Calculated properties

With RPBE, we obtain for Cl diffusion along the Σ13 (320)[001] symmetric tilt grain boundary in fcc Cu (remark: the same calculation in r2SCAN missed its lab check; may depend on the cell's width) a chlorine interstitial or interstitialcy migration barrier in the [001] direction of 0.73 eV and a chlorine interstitial or interstitialcy migration barrier in the [2$\bar{3}$0] direction of 1.17 eV.